At the optB88-vdW level, a neutral Sc-on-Ir antisite in Sc2IrCo3 (space group R-3m) (24-atom cell) shows a density of electronic states g(E) within roughly 0.4 eV on either side of the Fermi level of 1.206 states/eV per atom.

According to PBEsol, the (100) face of Fe2Co5Si (space group Pbam) (thickness t = 12.0 Å) has an E_surf of 2.82 J/m2.

According to HSE12, the (100) face of BaFe2Si2 (space group I4/mmm) (thickness t = 8.1 Å) (remark: doubtful) has a work function φ of 3.29 eV.

According to r2SCAN, the (001) face of Sc4FeTe (space group C2/c) (thickness t = 5.1 Å) has a ⟨dNN⟩ of 2.478 angstrom, a geometric slab thickness excluding atomic radii of 3.840 angstrom and a smallest interatomic separation of 2.200 angstrom.

At the r2SCAN+rVV10 level, the (010) face of Pd6Ag5Bi (space group Cmmm) (thickness t = 12.5 Å) shows a density of electronic states g(E) within roughly 0.2 eV on either side of the Fermi level of 0.258 states/eV per atom.

According to GAM, BaSrIrBiO6 (space group P1) has a magnetization M of 0.20 μB/atom.

According to r2SCAN, Mo2WMn6Si3 (space group C2/m) has a bulk elastic modulus of 281 GPa.

At the r2SCAN+D3(BJ) level, Hf substituting for Ta in Ta2Si (space group I4/mcm) (1 in 16) shows a ΔE_sub of -0.18 eV.